Computed values

| Compound | Symmetry | Case | Theory | Remark | Surface energy [J/m²] |
|---|---|---|---|---|---|
| Zn7B36N36 | Cm | (001) surface | r2SCAN | - | 0.06 |
| triclinic zinc hafnium ruthenium oxide (Zn15Hf16RuO48) | P1 | (101) facet | r2SCAN | - | 1.43 |
| monoclinic HfAgCsTe2S (11-1) surface | P21/m | - | r2SCAN+rVV10 | - | 0.43 |
| triclinic BiAg2BrClF3 (013) surface | P-1 | - | r2SCAN | - | 0.17 |
| tetragonal yttrium hafnium vanadium oxide (YHf2VO8) | I-42m | (001) facet | r2SCAN | - | 0.94 |
| rhombohedral intermetallic SrNi7Al8 (0001) surface | R3m | ISPIN = 1 | r2SCAN | - | 0.85 |
| eta2-AlCu (201) surface | C2/m | - | RPBE | - | 1.20 |
| Li2MgNi | F-43m | (111) surface, no spin | r2SCAN | - | 0.77 |
| cubic calcium copper oxide (CaCu7O12) | Im-3 | (111) facet | r2SCAN | - | 1.34 |
| Nb2N3 | Ia-3 | (110) surface | r2SCAN | - | 1.22 |
| Ba5Bi3 | P63/mcm | (10-10) surface | r2SCAN+rVV10 | may be polar | 0.59 |
| monoclinic iron cobalt germanide (Fe5CoGe6) | P2/m | (101) facet | r2SCAN | - | 1.28 |
| orthorhombic scandium ruthenium bromide (Sc3RuBr4) | Pnma | (102) facet | r2SCAN+rVV10 | - | 0.22 |
| trigonal intermetallic Li7CaBi (0001) surface | P3m1 | - | r2SCAN+rVV10 | - | 0.55 |
| hexagonal ordered Ta0.75Nb0.25N (10-10) surface | P-6m2 | - | r2SCAN | - | 2.92 |
| monoclinic iron cobalt silicide (FeCoSi2) | P21 | (010) facet | r2SCAN | - | 2.18 |